First-principles data

Calculations on an isolated slab with 6 metal-atom layers built from bulk ferroelectric Pca21 HfO<sub>2</sub> in the (010) orientation (polar along c, peroxide formed by adding 2 O to each face of the 26 Å² cell) with HSE06 on r2SCAN+rVV10 geometries (remark: not checked against measurements; the bare film is only metastable) yield an energy change on O<sub>2</sub> uptake by the bare film to form peroxide, per oxygen atom added (negative if favored) of 0.285 eV and a ΔIP vs. bare film (bulk VBM reference, mean of both surfaces) of 1.15 eV.